Computed values

Calculations on the (010) surface of In2GaAl2As5 (space group Cm) (4.2 Å film) with PBE yield an ionization potential of 5.3 eV.
Calculations on the (110) face of CrB$_{4}$ (space group Immm) (9.7 Å film) with PBEsol (remark: doubtful) yield a workfunction of 5.3 eV.
Calculations on Cs4PBr (space group R-3m) with PBE (remark: doubtful) yield a density of electronic states g(E) within roughly 0.2 eV on either side of the Fermi level of 0.144 states/eV per atom.
Calculations on the (11-20) face of AgCuAl$_{2}$ (space group R3m) (8.6 Å film) with PBE yield a density of electronic states g(E) within roughly 0.2 eV on either side of the Fermi level of 0.384 states/eV per atom.
With optB86b-vdW, we obtain for the (100) face of SrPd$_{2}$As$_{2}$ (space group P4/nmm) (6.7 Å film) a density of electronic states g(E) within roughly 0.2 eV on either side of the Fermi level of 0.740 states/eV per atom.
With PBE, we obtain for the (110) face of TiIn (space group P4/mmm) (6.3 Å film) a workfunction of 4.1 eV.
Calculations on the (11-20) face of rhombohedral GeTe (4.2 Å film) with PBE yield an EA of 4.1 eV. In the lab, GeTe (R3m) shows an electron affinity of 4.2 eV (2e+20 carriers per cm³, from Al-Al2O3-GeTe junction, tunnelling).
With PW91, we obtain for the (11-20) face of Ge$_{3}$Si (space group P3m1) (11.9 Å film, hydrogen-capped) an EA of 3.5 eV.
Calculations on the (110) face of ScGa (space group Pm-3m) (14.2 Å film) with PBEsol yield a density of electronic states g(E) within roughly 0.2 eV on either side of the Fermi level of 0.686 states/eV per atom.
With PET-OMAD-S (machine-learned potential), we obtain for Ru$_{3}$Pd (space group Pm-3m) a volume of 14 Å^3/atom.
Calculations on the (110) face of Ni (6.1 Å film) with EAM (force field) yield a surface energy of 2.0 J m-2. Experiment gives Ni (Fm-3m) a mean surface energy of 2.28 J/m².
Calculations on a sheet of WSSe with r2SCAN (remark: doubtful) yield an EA of 3.3 eV.